Simulation summary

When Fe2W2Ni (Cmmm) is calculated with PET-OMat-S (machine-learned potential) (remark: doubtful: the cell and its end members may not have kept one structure), the mixing energy relative to Fe4Ni and W4Ni in the Fmmm structure is 76.93 meV per atom.